Calculated properties

* Chevrel-phase Mo3Te4 (11-20)/tetragonal Cu2CdSiTe4 (103) interface: r²SCAN+rVV10 (remark: this method failed a lab check: work of separation) work per unit area to separate the interface into two free surfaces 0.400 J/m2
* cubic Rb3AuO (110)/monoclinic Ba2TiO4 (10-1) interface: r²SCAN+rVV10 work per unit area to separate the interface into two free surfaces 0.714 J/m2, smallest cross-interface atomic separation 2.37 angstrom, dipole potential step across the interface -2.42 eV
* face-centered cubic Pt (100)/half-Heusler DyNiSb (100) interface: r²SCAN+rVV10 (remark: this method failed a lab check: work of separation) work per unit area to separate the interface into two free surfaces 3.81 J/m2
* tetragonal KGa3 (112)/cubic Ge (100) interface: r²SCAN+rVV10 work per unit area to separate the interface into two free surfaces 1.59 J/m2, smallest cross-interface atomic separation 2.49 angstrom, dipole potential step across the interface -0.914 eV
* monoclinic Al2O3 (100)/orthorhombic OsAs2 (010) interface: r²SCAN+rVV10 work per unit area to separate the interface into two free surfaces 0.631 J/m2, smallest cross-interface atomic separation 2.73 angstrom, dipole potential step across the interface 0.877 eV
* t-HfO2 (101)/orthorhombic LaOS (110) interface: r²SCAN+rVV10 work per unit area to separate the interface into two free surfaces 0.849 J/m2, smallest cross-interface atomic separation 2.44 angstrom, dipole potential step across the interface 0.611 eV
* cubic YP (100)/tetragonal Bi2OS2 (001) interface: r²SCAN+rVV10 (remark: this method failed a lab check: work of separation) work per unit area to separate the interface into two free surfaces 1.14 J/m2
* hexagonal Si3N4 (11-20)/rhombohedral RbLuO2 (0001) interface: r²SCAN+rVV10 work per unit area to separate the interface into two free surfaces 0.633 J/m2, smallest cross-interface atomic separation 2.98 angstrom, dipole potential step across the interface 4.75 eV
* P-43m Cu3VSe4(110) on F-43m ZnS(110): r²SCAN+rVV10 work per unit area to separate the interface into two free surfaces 0.790 J/m2, smallest cross-interface atomic separation 2.19 angstrom, dipole potential step across the interface -0.259 eV
* cubic PbSe (111)/tetragonal Bi2O2Se (103) interface: r²SCAN+rVV10 work per unit area to separate the interface into two free surfaces 0.348 J/m2, smallest cross-interface atomic separation 2.39 angstrom, dipole potential step across the interface 0.281 eV
* I-4 Hg2GeSe4(001) on Ia-3d Y3Al5O12(100): r²SCAN+rVV10 work per unit area to separate the interface into two free surfaces 0.705 J/m2, smallest cross-interface atomic separation 1.80 angstrom, dipole potential step across the interface 0.527 eV
* orthorhombic Zr3AlN (010)/body-centered cubic W (100) interface, coincidence cell 4: r²SCAN+rVV10 work per unit area to separate the interface into two free surfaces 4.37 J/m2, smallest cross-interface atomic separation 2.72 angstrom, contact potential across the interface -0.452 eV
* L12 ScRh3 (111)/hexagonal Zr (0001) interface: r²SCAN+rVV10 work per unit area to separate the interface into two free surfaces 4.91 J/m2, smallest cross-interface atomic separation 2.63 angstrom, contact potential across the interface -0.0869 eV
* cubic K2PtCl6 (111)/cubic HfO2 (111) interface: r²SCAN+rVV10 work per unit area to separate the interface into two free surfaces 0.403 J/m2, smallest cross-interface atomic separation 3.03 angstrom, dipole potential step across the interface -0.764 eV
* Pnma PrScO3(100) on Fm-3m CeO2(110): r²SCAN+rVV10 work per unit area to separate the interface into two free surfaces 1.51 J/m2, smallest cross-interface atomic separation 2.18 angstrom, dipole potential step across the interface 1.43 eV
* B1 KF (100)/cubic SrTiO3 (100) interface: r²SCAN+rVV10 work per unit area to separate the interface into two free surfaces 1.80 J/m2, smallest cross-interface atomic separation 2.07 angstrom, dipole potential step across the interface -2.26 eV
* W5Si3-type V5Si3 (100)/hexagonal MoC (10-10) interface, coincidence cell 2: r²SCAN+rVV10 work per unit area to separate the interface into two free surfaces 5.33 J/m2, smallest cross-interface atomic separation 1.96 angstrom, contact potential across the interface -1.58 eV
* hexagonal InGaO3 (0001)/orthorhombic ScAlN2 (100) [wurtzite (11-20)] interface: r²SCAN+rVV10 work per unit area to separate the interface into two free surfaces 2.74 J/m2, smallest cross-interface atomic separation 1.72 angstrom, dipole potential step across the interface -0.365 eV
* R-3m NaErS2(10-14) on R-3m NaYS2(10-14): r²SCAN+rVV10 work per unit area to separate the interface into two free surfaces 1.28 J/m2, smallest cross-interface atomic separation 2.72 angstrom, dipole potential step across the interface 0.104 eV
* tetragonal AgLaOS (102)/tetragonal CuGaTe2 (110) interface: r²SCAN+rVV10 work per unit area to separate the interface into two free surfaces 0.653 J/m2, smallest cross-interface atomic separation 1.88 angstrom, dipole potential step across the interface -0.450 eV
* cubic PbTe (110)/tetragonal ZnGeP2 (110) interface: r²SCAN+rVV10 work per unit area to separate the interface into two free surfaces 0.558 J/m2, smallest cross-interface atomic separation 2.60 angstrom, dipole potential step across the interface -0.778 eV
* trigonal Rb2PtC2 (10-10)/triclinic HfZrO4 (001) [baddeleyite (001)] interface: r²SCAN+rVV10 work per unit area to separate the interface into two free surfaces 0.289 J/m2, smallest cross-interface atomic separation 3.00 angstrom, dipole potential step across the interface -1.31 eV
* fcc Cu (110)/trigonal MgCl2 (0001) interface: r²SCAN+rVV10 (remark: this method failed a lab check: work of separation) work per unit area to separate the interface into two free surfaces 0.289 J/m2
* 3C-Ag (100)/cubic PbS (100) interface: r²SCAN+rVV10 (remark: this method failed a lab check: work of separation) work per unit area to separate the interface into two free surfaces 0.977 J/m2
* orthorhombic V6Si5 (110)/cubic TiC (100) interface: r²SCAN+rVV10 work per unit area to separate the interface into two free surfaces 2.89 J/m2, smallest cross-interface atomic separation 1.95 angstrom, contact potential across the interface 0.322 eV
* R-3m PdCoO2(01-15) on Fm-3m TiC(100): r²SCAN+rVV10 work per unit area to separate the interface into two free surfaces 1.99 J/m2, smallest cross-interface atomic separation 2.00 angstrom, contact potential across the interface -0.495 eV
* body-centered cubic V (100)/B1 MgO (100) interface: r²SCAN+rVV10 (remark: this method failed a lab check: work of separation) work per unit area to separate the interface into two free surfaces 2.51 J/m2
* F-43m ZrCoBi(110) on F-43m InP(110): r²SCAN+rVV10 work per unit area to separate the interface into two free surfaces 2.23 J/m2, smallest cross-interface atomic separation 2.20 angstrom, dipole potential step across the interface -0.293 eV
* body-centered cubic V (110)/rhombohedral HgIn (11-20) interface: r²SCAN+rVV10 work per unit area to separate the interface into two free surfaces 2.74 J/m2, smallest cross-interface atomic separation 2.78 angstrom, contact potential across the interface 1.02 eV
* R-3m NiBr2(0001) on Fm-3m Cs2ZrCl6(111): r²SCAN+rVV10 work per unit area to separate the interface into two free surfaces 0.235 J/m2, smallest cross-interface atomic separation 3.81 angstrom, dipole potential step across the interface 0.0399 eV
* hexagonal Hf2S (10-10)/cubic TaC (100) interface: r²SCAN+rVV10 work per unit area to separate the interface into two free surfaces 1.99 J/m2, smallest cross-interface atomic separation 2.21 angstrom, contact potential across the interface 0.550 eV
* cubic ScSe (100)/trigonal CaSb2O6 (10-12) interface: r²SCAN+rVV10 (remark: this method failed a lab check: work of separation) work per unit area to separate the interface into two free surfaces 2.63 J/m2